According to HISS+SOC, Ti$_3$TaNb$_2$W$_3$Al$_3$ (Imm2) (+2% (001) biaxial strain) has a total energy per atom referenced to zero strain of 10.09 meV atom⁻¹ and a mean in-plane stress (negative in compression) of 4.913 GPa. At the HISS level, Hf$_3$S$_4$Te$_2$ (C2/m) (+2% (100) biaxial strain) (remark: doubtful) shows a calculated smallest valence-to-conduction band gap at the same k-point of 0.337 eV.